Within r²SCAN, Zn4InHg3Al4 (space group I4mm) is found to have an energy relative to the composition-weighted average of ZnInAl and ZnHgAl in their P4/nmm forms of 3.161 meV atom⁻¹.